crystal; case; method; remark; isotropic hyperfine interaction constant of the ¹⁷O nucleus [MHz]; ¹⁷O hyperfine tensor eigenvalue closest to zero [MHz]; intermediate-magnitude ¹⁷O A-tensor principal component [MHz]; principal ¹⁷O hyperfine coupling constant of largest magnitude [MHz]
low-density a-InGaZnO₄ (ρ = 5.24 g/cm³); "O atom (neighbours Ga at 1.84 Å (which has 3 O), Ga at 1.88 Å (4 O), Zn at 2.06 Å (4 O); 2.85 Å from the defect) at an O vacancy (charge +1; the missing O was bonded to 1 Ga and 2 Zn; nearest metals Ga at 1.8 Å, Zn at 2.0 Å, Zn at 2.2 Å, Zn at 3.0 Å and Ga at 3.6 Å)"; LAK on r2SCAN geometries; "not checked against measurements; a learned potential made the glass; this form is never the stable one in HSE06"; -58.2; -51.8; -51.9; -70.8
amorphous In-Ga-Zn-O (In:Ga:Zn = 1:3:2); "O atom (neighbours Ga at 1.92 Å (which has 4 O), Zn at 2.00 Å (4 O), In at 2.17 Å (4 O), Zn at 2.19 Å (4 O); 3.05 Å from the defect) at an O vacancy (charge +1; the missing O was bonded to 2 In and 1 Ga; nearest metals In at 1.6 Å, In at 2.3 Å, Ga at 2.8 Å, Zn at 3.3 Å and Ga at 3.4 Å)"; LAK on r2SCAN geometries; "not checked against measurements; a learned potential made the glass; this form is never the stable one in HSE06"; -36.9; -30.6; -30.8; -49.2
amorphous In-Ga-Zn-O (In:Ga:Zn = 1:3:6); "O atom (neighbours Ga at 1.81 Å (which has 3 O), Ga at 2.07 Å (5 O), In at 2.16 Å (5 O), Zn at 2.34 Å (5 O); 3.1 Å from the defect) at an O vacancy (charge +1; the missing O was bonded to 2 Ga and 1 Zn; nearest metals Ga at 1.6 Å, Ga at 1.8 Å, Zn at 2.5 Å, Ga at 3.4 Å and Zn at 3.5 Å)"; LAK on r2SCAN geometries; "not checked against measurements; a learned potential made the glass; this form is never the stable one in HSE06"; -19.7; -6.4; -7.0; -45.5
Ga₂O₃ (amorphous); "O atom (neighbours Ga at 1.87 Å (which has 4 O), Ga at 1.94 Å (4 O), Ga at 2.22 Å (6 O); H at 1.86 Å; 1.86 Å from the defect) with the most spin in its sphere at interstitial H (charge 0; as H on metal; nearest metals Ga at 1.8 Å, Ga at 2.3 Å, Ga at 2.7 Å, Ga at 3.0 Å and Ga at 3.0 Å)"; DFT (r2SCAN); "a learned potential made the glass; this form is never the stable one in HSE06"; -101; -39.0; -41.0; -223
amorphous oxide of Ga and Zn in the atomic ratio 2:1; "O atom (neighbours Ga at 1.86 Å (which has 4 O), Ga at 1.89 Å (4 O), Ga at 2.20 Å (4 O); 1.62 Å from the defect) at an O vacancy (charge +1; the missing O was bonded to 3 Ga; nearest metals Ga at 1.6 Å, Ga at 1.9 Å, Ga at 2.1 Å, Zn at 3.2 Å and Ga at 3.2 Å)"; HSE06 on r2SCAN geometries; "not checked against measurements; a learned potential made the glass; this form is never the stable one in HSE06"; -115; -99.0; -99.0; -147
amorphous In-Ga-Zn-O (In:Ga:Zn = 5:1:6); "O atom (neighbours Zn at 1.93 Å (which has 4 O), Zn at 1.94 Å (4 O), In at 2.17 Å (5 O), In at 2.44 Å (6 O); 2.37 Å from the defect) at interstitial H (charge 0; as H on metal; nearest metals Zn at 1.8 Å, Zn at 1.8 Å, In at 2.1 Å, Zn at 2.9 Å and In at 3.5 Å)"; HSE06 on r2SCAN geometries; "a learned potential made the glass; the structure isn't a minimum in HSE06; this form is never the stable one in HSE06"; -23.6; 0.5; 0.7; -72.0
amorphous oxide of Ga and Zn in the atomic ratio 1:5; "O atom (neighbours Zn at 1.98 Å (which has 3 O), Zn at 1.99 Å (4 O), Zn at 2.01 Å (4 O), Zn at 2.07 Å (4 O); 2.41 Å from the defect) at an O vacancy holding two H (charge +1; as two H on metals; the missing O was bonded to 2 Ga and 1 Zn; nearest metals Ga at 1.7 Å, Zn at 1.8 Å, Ga at 2.9 Å, Zn at 3.5 Å and Zn at 3.5 Å)"; HSE06 on r2SCAN geometries; "a learned potential made the glass; this form is never the stable one in HSE06"; -34.3; -11.2; -11.6; -80.2
amorphous Ga-Zn oxide (Ga:Zn = 5:1); "O atom (neighbours Ga at 1.88 Å (which has 4 O), Zn at 2.08 Å (4 O), Ga at 2.10 Å (4 O), Ga at 2.15 Å (6 O); 2.76 Å from the defect) at an O vacancy (charge +1; the missing O was bonded to 3 Ga and 1 Zn; nearest metals Ga at 1.6 Å, Ga at 1.9 Å, Zn at 2.6 Å, Ga at 2.8 Å and Ga at 3.6 Å)"; DFT (r2SCAN); "not checked against measurements; a learned potential made the glass; this form is never the stable one in HSE06"; -37.4; -27.5; -27.7; -56.9
amorphous In-Ga-Zn-O (In:Ga:Zn = 2:1:3); "O atom (neighbours Ga at 1.86 Å (which has 3 O), Ga at 1.88 Å (4 O), In at 2.13 Å (5 O), In at 2.49 Å (5 O); 3.24 Å from the defect) at an O vacancy holding one H (charge 0; as H on metal; the missing O was bonded to 1 In and 3 Zn; nearest metals Zn at 1.9 Å, Zn at 2.2 Å, In at 2.2 Å, Zn at 2.4 Å and Zn at 3.2 Å)"; HSE06 on r2SCAN geometries; "not checked against measurements; a learned potential made the glass; it may ionize in a larger cell; this form is never the stable one in HSE06"; -80.6; -71.9; -72.3; -97.8
amorphous In-Ga-Zn-O (In:Ga:Zn = 2:1:2); "O atom (neighbours Ga at 1.95 Å (which has 5 O), Zn at 2.08 Å (4 O), In at 2.15 Å (4 O), In at 2.46 Å (6 O); 2.68 Å from the defect) at an O vacancy (charge +1; the missing O was bonded to 1 In, 1 Ga and 1 Zn; nearest metals Ga at 1.7 Å, Zn at 2.0 Å, In at 2.1 Å, In at 3.3 Å and Zn at 3.4 Å)"; DFT (r2SCAN); "not checked against measurements; a learned potential made the glass; the structure isn't a minimum in HSE06; this form is never the stable one in HSE06"; -52.5; -36.6; -37.1; -83.7
amorphous oxide of In and Ga in the atomic ratio 1:5; "O atom (neighbours Ga at 1.83 Å (which has 4 O), Ga at 1.88 Å (4 O), In at 2.09 Å (4 O); 2.98 Å from the defect) at an O vacancy (charge +1; the missing O was bonded to 1 In and 2 Ga; nearest metals Ga at 1.8 Å, In at 2.0 Å, Ga at 2.5 Å, Ga at 3.4 Å and Ga at 3.5 Å)"; LAK on r2SCAN geometries; "not checked against measurements; a learned potential made the glass"; -75.0; -64.0; -65.0; -96.0
amorphous In-Ga-Zn oxide (In:Ga:Zn = 1:4:1); "O atom (neighbours Ga at 1.84 Å (which has 3 O), Ga at 1.84 Å (4 O), Ga at 2.06 Å (5 O); 2.89 Å from the defect) at an O vacancy (charge +1; the missing O was bonded to 1 In and 2 Ga; nearest metals Ga at 1.5 Å, Ga at 1.8 Å, In at 2.2 Å, Ga at 3.4 Å and In at 3.4 Å)"; HSE06 on r2SCAN geometries; "not checked against measurements; a learned potential made the glass; this form is never the stable one in HSE06"; -47.9; -37.9; -38.7; -66.9